Simulation summary

With ωB97X-D3(BJ), we obtain for the gas-phase reaction Ru(TMM)(CO)₂ + GeH₄ → RuH(GeH₃)(TMM)(CO)₂ (tmm: trimethylenemethane) a Hirshfeld charge on the Ru in the first reactant of 0.34 e, a Ge-H distance (reacting bond in the second reactant) of 1.53 Å, a Ge-H Mayer bond order (reacting bond in the second reactant) of 0.96 and a Hirshfeld charge on the Ge in the second reactant of 0.24 e.